Computed values

- gaseous GeHCl, name: chlorogermylene: G0W0@ωB97X-D3(BJ)//ωB97X-D3(BJ) binding energy of occupied level 1 counted down from the HOMO, degenerate levels counted once 9.7 eV, binding energy of occupied level 2 counted down from the HOMO, degenerate levels counted once 12.0 eV, binding energy of occupied level 3 counted down from the HOMO, degenerate levels counted once 12.9 eV, binding energy of occupied level 4 counted down from the HOMO, degenerate levels counted once 17.4 eV
- gaseous PtBr2, name: platinum dibromide: G0W0@ωB97X-D3(BJ)//ωB97X-D3(BJ) (remark: not checked against measurements) binding energy of occupied level 1 counted down from the HOMO, degenerate levels counted once 10.2 eV, binding energy of occupied level 2 counted down from the HOMO, degenerate levels counted once 10.3 eV, binding energy of occupied level 3 counted down from the HOMO, degenerate levels counted once 10.6 eV, binding energy of occupied level 4 counted down from the HOMO, degenerate levels counted once 10.6 eV, binding energy of occupied level 5 counted down from the HOMO, degenerate levels counted once 10.9 eV, binding energy of occupied level 6 counted down from the HOMO, degenerate levels counted once 11.4 eV
- gaseous IrH(CO)3, name: tricarbonylhydridoiridium: G0W0@ωB97X-D3(BJ)//ωB97X-D3(BJ) (remark: not checked against measurements) binding energy of occupied level 1 counted down from the HOMO, degenerate levels counted once 8.4 eV, binding energy of occupied level 2 counted down from the HOMO, degenerate levels counted once 9.3 eV, binding energy of occupied level 3 counted down from the HOMO, degenerate levels counted once 9.8 eV, binding energy of occupied level 4 counted down from the HOMO, degenerate levels counted once 10.6 eV, binding energy of occupied level 5 counted down from the HOMO, degenerate levels counted once 11.2 eV, binding energy of occupied level 6 counted down from the HOMO, degenerate levels counted once 15.1 eV
- gaseous GaCl3(AsH3), name: (arsine)trichlorogallium: G0W0@ωB97X-D3(BJ)//ωB97X-D3(BJ) binding energy of occupied level 1 counted down from the HOMO, degenerate levels counted once 11.2 eV